Calculated properties

crystal; case; functional; remark; result
bare Ir(111); band of the symmetric N-C stretch of CH3 bonded to N (one mode per cell) at the reacting site after the step SiMe3* → SiMe2* + Me* (earlier: SiMe3(NMe2) dissociates at its bond to NMe2), 1.0 nm² cell; rev-vdW-DF2; the product may have lower forms; mean length of the bonds involved in the stretch 1.474 Å
AlP (F-43m) with Si on 6.25% of the Al sites (1.5×10²¹ cm⁻³); periodic array of neutral dopants, at the undoped r2SCAN lattice, no spin-orbit coupling; r2SCAN; the same calculation in HSE06 missed its lab check; "computed electron-induced band gap change in the pristine host (jellium model, equal carrier density) -0.021 eV; m*_e,opt of the undoped host at matched carrier density with jellium compensation 0.455 m_e; unscreened ħω_p (undoped host, same electron count, jellium background) 2.15 eV"
baddeleyite (zirconia); defect pair of a substitutional niobium impurity at the zirconium site and a substitutional scandium impurity at the zirconium site (Nb_{Zr}–Sc_{Zr}), in its lowest form at each charge; r2SCAN; not checked against measurements; "relaxation volume at charge -1, Fermi level at the top of the valence band -1.1 Å^3; relaxation volume of the defect with charge -1, electron chemical potential at the CBM -1.2 Å^3"
one additional H atom incorporated in an amorphous Ta₄N matrix; mean over cells, without zero-point energy; PBEsol on rescaled r2SCAN geometries; "not checked against measurements; a learned potential made the glass"; energy of solution per solute atom at the most favorable site with respect to gas-phase H₂ -0.66 eV
hexagonal germanium dioxide; defect pair of a substitutional nitrogen impurity at the oxygen site and a substitutional phosphorus impurity at the germanium site (N_{O}–P_{Ge}), charge 0, C1 symmetry, local vibrational mode: the 4th highest of 7, in a phonon gap; r2SCAN; its lab check passed, but had no case like this; "harmonic vibrational frequency 669 cm⁻¹; harmonic wavenumber after ¹⁴N → ¹⁵N isotopic substitution at the defect N atom 668 cm⁻¹"
first transition state in the aqueous cleavage of the Si-C bond of Si(OH)3-CH2Si(OH)3 (a cluster model of SiC or SiCO) by water; "3 further explicit waters, in pure water, associative path; at this point: Si-O forms and 2 H transfers"; ωB97M-V/SMD//B3LYP-D4; -; "WBI of the Si–C bond to the leaving group 0.71; intrinsic atomic orbital (IAO) charge on the Si center 1.78 e; leaving-carbon IAO charge -1.18 e; Si-O Wiberg bond order (forming bond) 0.51"
amorphous Ga-Zn-O with Ga:Zn = 1:1; "Zn atom (bonded to 3 O and 1 H; to 4 O without the defect; 1.67 Å from the defect) at an O vacancy holding one H (charge +1; as H on metal; the missing O was bonded to 2 Ga and 1 Zn; nearest metals Ga at 1.5 Å, Ga at 2.1 Å, Zn at 2.3 Å, Ga at 3.3 Å and Ga at 3.4 Å)"; r2SCAN; "such values missed their lab check; a learned potential made the glass"; "⁶⁷Zn quadrupolar coupling constant C_Q -23.6 MHz; EFG tensor asymmetry 0.63"
SiH₂I₂* → SiH₂I* + I* on Co/Si-terminated CoSi(100) with 3.2 Me-amd per nm²; 1.56 nm² cell, Me-amd: N,N'-dimethylacetamidinate; harmonic transition-state theory on RPBE//rev-vdW-DF2; "it may split as it lands; the layer has a lower arrangement that the search missed; the saddle has no imaginary mode on a rigid slab; the saddle is mainly another motion than the bond's breaking; the reactant is unbound in this method, so this means little"; "log10 k_f(200 °C) in s⁻¹ -3.9; log10 k_f(300 °C) in s⁻¹ -1.1; log10 k_f(400 °C) in s⁻¹ 0.8"